According to r2SCAN on HSE06 geometries, a S_C center in cubic diamond (carbon) (charge -1, spin 1/2, about C2v symmetry, nucleus: C with 4 C at 1.54 to 1.55 Å, 4.57 Å from the atom with the most spin, mean of 2 alike) (remark: probably depends on the cell's size) has a Voronoi atomic spin population ρ of 0.004 electrons.
At the DD-PBE0 on HSE06 geometries level, a F_O-Zr_Hf pair in baddeleyite-type hafnium(IV) oxide (charge 0, spin 1/2, on the O site with 3 Hf at a mean 2.08 Å, about C1 symmetry, nucleus: Zr with 6 O at 2.13 to 2.27 Å and 1 F at 2.22 Å, part of the defect and with the most spin) shows a Voronoi atomic spin population ρ of 0.522 electrons.
At the DD-PBE0 on HSE06 geometries level, a B_Si-Cl_C pair in 4H-carborundum (4H polytype, charge +1, spin 1/2, on the hexagonal site of C and the quasi-cubic site of Si, about C1 symmetry, nucleus: Si with 4 C at 1.87 to 1.90 Å, 3.14 Å from the atom with the most spin) shows a Voronoi atomic spin population ρ of 0.014 electrons.
According to PBEsol on HSE06 geometries, aluminum-site vanadium in alpha-aluminum(III) oxide (space group No. 167) (charge +1, spin 1/2, about C1 symmetry, nucleus: V with 6 O at 1.80 to 2.00 Å, part of the defect and with the most spin) has a Voronoi atomic spin population ρ of 0.926 electrons.
At the PBEsol on HSE06 geometries level, an Au_Si center in zincblende Si₀.₅Ge₀.₅ (an ordered alloy, charge 0, spin 1/2, about Cs symmetry, nucleus: Si with 4 Ge at 2.38 to 2.41 Å, 2.38 Å from the atom with the most spin, mean of 2 alike) (remark: not the lowest state that a search found; the ground state is unsure; sensitive to the k-mesh) shows a Voronoi atomic spin population ρ of 0.036 electrons.
According to r2SCAN on HSE06 geometries, a Nb_Zr-Oᵢ pair in baddeleyite (zirconium(IV) oxide) (charge 0, spin 1/2, about C1 symmetry, nucleus: Nb with 7 O at 1.92 to 2.39 Å, part of the defect, 3.72 Å from the atom with the most spin) (remark: this charge is never the stable one) has a Voronoi atomic spin population ρ of -0.001 electrons.
According to DD-PBE0 on HSE06 geometries, Re on Ga's site in wurtzite GaN (space group P63mc) (charge +1, spin 1/2, about Cs symmetry, nucleus: Re with 4 N at 1.93 to 2.04 Å, part of the defect and with the most spin) has a Voronoi atomic spin population ρ of 0.725 electrons.
According to PBEsol on HSE06 geometries, Sc on Sn's site in rutile SnO2 (space group P42/mnm) (charge 0, spin 1/2, about Cs symmetry, nucleus: Sn with 6 O at 2.01 to 2.18 Å, 2.18 Å from the atom with the most spin) has a Voronoi atomic spin population ρ of -0.005 electrons.
According to r2SCAN on HSE06 geometries, an Au_Si-In_Si pair in elemental silicon (charge -1, spin 1/2, about Cs symmetry, nucleus: Si with 3 Si at 2.32 to 2.35 Å and 1 Au at 2.35 Å, 4.13 Å from the atom with the most spin) has a Voronoi atomic spin population ρ of 0.003 electrons.
At the r2SCAN on HSE06 geometries level, a Si_In-v_P pair in indium monophosphide (charge +1, spin 1/2, about Cs symmetry, nucleus: P with 1 Si at 2.28 Å and 3 In at 2.61 to 2.62 Å, 2.28 Å from the atom with the most spin, mean of 3 alike) shows a Voronoi atomic spin population ρ of 0.056 electrons.
At the PBEsol on HSE06 geometries level, Si on Ga's site next to a vacancy of Ga in zinc-blende GaP (space group F-43m) (charge 0, spin 1, about Cs symmetry, nucleus: P with 4 Ga at 2.36 to 2.38 Å, 3.84 Å from the atom with the most spin, mean of 2 alike) shows a Voronoi atomic spin population ρ of 0.047 electrons.
At the HSE level, a Ge_Y-Hf_Y pair in cubic yttrium sesquioxide (charge -1, spin 1/2, on the Y site with 6 O at a mean 2.28 Å and the Y site with 6 O at a mean 2.28 Å, about C1 symmetry, nucleus: Y with 6 O at 2.20 to 2.35 Å, 3.42 Å from the atom with the most spin) shows a Voronoi atomic spin population ρ of 0.055 electrons, a s-projected spin magnetization within the atom's PAW sphere of 0.002 electrons, a p contribution to the site's PAW-sphere spin magnetisation of 0.011 electrons, an atomic d spin population ρ_d (PAW sphere) of 0.027 electrons and a N_f↑ − N_f↓ in the atom's PAW sphere of 0.002 electrons.
At the r2SCAN on HSE06 geometries level, a F_O-La_Hf pair in ordered Hf₀.₅Zr₀.₅O₂ (space group No. 7) (polar orthorhombic phase, Hf and Zr in alternate (001) planes, charge -1, spin 1/2, on the O site with 1 Hf and 2 Zr at a mean 2.11 Å, about C1 symmetry, nucleus: Zr with 6 O at 2.10 to 2.40 Å and 1 F at 2.16 Å, with the most spin) shows a Voronoi atomic spin population ρ of 0.391 electrons.
According to HSE, a Ge_Hf center in tetragonal hafnium(IV) silicate (space group No. 141) (charge +1, spin 1/2, about C1 symmetry, nucleus: Hf with 8 O at 2.06 to 2.37 Å, 2.16 Å from the atom with the most spin) has a Voronoi atomic spin population ρ of -0.011 electrons, a p contribution to the site's PAW-sphere spin magnetisation of -0.001 electrons and an atomic d spin population ρ_d (PAW sphere) of -0.011 electrons.
At the HSE level, a F_O-F_O pair in rutile titanium(IV) oxide (charge +1, spin 1/2, about C1 symmetry, nucleus: F with 3 Ti at 2.12 to 2.14 Å, part of the defect, 4.06 Å from the atom with the most spin) (remark: this charge is never the stable one) shows a Voronoi atomic spin population ρ of 0.000 electrons.
According to r2SCAN on HSE06 geometries, a v_O-v_Si pair in zircon (ZrSiO₄) (charge -3, spin 1/2, about Cs symmetry, nucleus: Si with 4 O at 1.62 Å, 3.65 Å from the atom with the most spin) has a Voronoi atomic spin population ρ of 0.005 electrons.